compound, symmetry, case, functional, remark, Ge 2p binding-energy shift from the defect-free crystal in the initial-state approximation (average of 2 atoms 1.7 Å from the defect center) [eV], Ge 2p binding-energy shift from the defect-free crystal in the initial-state approximation (average of 6 atoms 3.2 Å from the defect center) [eV], Ge 2p binding-energy shift from the defect-free crystal in the initial-state approximation (average of 7 atoms 4.2 Å from the defect center) [eV]
diamond-cubic Ge, Fd-3m, "interstitial H, at the measured lattice, charge +1", DFT-r2SCAN, such values missed their lab check; one k-point can split like atoms by about 0.3 eV, 0.65, 0.27, 0.23